First-principles data

We ran DFT (r2SCAN) on NbGaSi [I4$_{1}$/amd, #141] and found that its density ρ is 6.86 g/cc, its signed distance to the hull of all other phases (positive above) is -7 meV per atom, its cohesion energy is 5.13 eV atom⁻¹ and its electronic DOS g(E$_{F}$) is 0.17 per eV per atom. We ran PBE0 on NaScTi$_{2}$O$_{6}$ [R$\bar{3}$, #148] and found that its average volume per atom is 13.3 Å3/atom. We ran the bands' velocities (r2SCAN, with PBEsol's spin-orbit correction) on TaRe$_{2}$Al [Fm$\bar{3}$m, #225] (spin-orbit: if heavy) and found that its plasma frequency (r2SCAN, with any SOC correction) is 5.71 eV. We ran Meep, on r2SCAN with the gap of HSE06 on Ti$_{2}$NbFe$_{2}$NiAs$_{3}$ [I$\bar{4}$m2, #119] and found that its WGP extinction ratio at 365 nm is 49.0 dB and its optical transmission through the wire-grid polarizer (WGP) at 365 nm is 59 %. We ran hybrid DFT (HSE06) on ZnGeTeO$_{6}$ [P312, #149] (temperature: 300) and found that its lattice thermal conductivity along the c axis at 300 K (BTE, HSE06) is 4.50 W/(m K). We ran DFT (r2SCAN) on Ta$_{7}$Fe$_{9}$Sb$_{8}$ [F$\bar{4}$3m, #216] and found that its magnetic moment is 0.12 μ_B/atom. When Zn$_{10}$Si$_{9}$As$_{12}$P$_{4}$Te$_{4}$ [I$\bar{4}$, #82] is calculated with r2SCANh, the calculated minimum direct band gap is 1.94 eV, the calculated SOC-corrected band gap is 1.79 eV, the density ρ is 4.71 g/cc and the signed distance to the hull of all other phases (positive above) is 38 meV per atom. When Pb$_{4}$TiGe$_{3}$O$_{12}$ [R3m, #160] is calculated with DFT (r2SCAN), the ΔH$_{f}$ is -1.38 eV atom⁻¹. When InAlSb$_{2}$ [R3m, #160] (temperature: 300) is calculated with r2SCAN+rVV10, the c-axis lattice thermal conductivity at 300 K from the Boltzmann transport equation with r2SCAN is 13.26 W/(m K). When SnS$_{2}$ [R$\bar{3}$m, #166] is calculated with r2SCAN+rVV10, the ΔH$_{f}$ is -0.52 eV atom⁻¹. As measured, SnS2 (P-3m1) has a formation enthalpy of -0.577 eV/atom (298 K). When quadruple perovskite PbHg$_{3}$Ti$_{4}$O$_{12}$ [Im$\bar{3}$, #204] is calculated with DFT (r2SCAN), the optical dielectric constant calculated with r2SCAN is 7.80. When K3LiGeO4 [P21/c] is calculated with DFT (r2SCAN), the average volume per atom is 15.9 Å3/atom. We ran r2SCAN with the gap of HSE06, with independent particles on CuGaGeSiAsP3 [P1] and found that its highest principal refractive index n$_{max}$ (1550 nm) is 3.48. When Pd$_{3}$Ag$_{2}$Zn [P4/mmm, #123] (spin-orbit: if heavy) is calculated with DFT (r2SCAN), the 300 K resistivity of 8-nm-wide square nanowires from r2SCAN, corrected for spin-orbit interaction where applicable is 18.6 μΩ-cm. We ran DFT (r2SCAN) on NiGa [P6/mmm, #191] (spin-orbit: if heavy) and found that its e-ph-limited resistivity at 300 K, minimised over current direction is 2.88 μΩ-cm, its ρ$_{max}$/ρ$_{min}$ over crystal directions is 8.86, its electrical resistivity due to phonon scattering at 77 K in the Ziman approximation, using r2SCAN with any correction for spin-orbit interaction is 0.99 μΩ-cm, its d ln ρ$_{e}$-ph/dT at T = 300 K (r2SCAN, SOC-corrected where applicable) is 0.368 % per K, its r2SCAN Drude scattering time τ of electrons at 300 K, including any SOC correction is 22.1 fs and its plasma frequency (r2SCAN, with any SOC correction) is 5.61 eV. When Cd$_{2}$PI [P2$_{1}$2$_{1}$2$_{1}$, #19] is calculated with DFT (r2SCAN), the shear modulus μ is 8 GPa and the E-modulus is 21 GPa.